Simulation summary

Formula  Space group  Case  Method  Remark  Density of states within about 0.2 eV of the Fermi level [states/eV per atom]
Mo₉W  P4/mmm  (110) surface, 8.9 Å film  PBEsol  doubtful  0.959